Simulation summary

AuCu3-type YSn<sub>3</sub> in Pm-3m was studied in WC (remark: doubtful), where its density of states within about 0.4 eV of the Fermi level equals 0.472 states/eV per atom.

Within DFT-LDA, W<sub>2</sub>Mo<sub>2</sub>SeTe<sub>7</sub> in Pm is found to have a density of states within about 0.4 eV of the Fermi level of 0.329 states/eV per atom.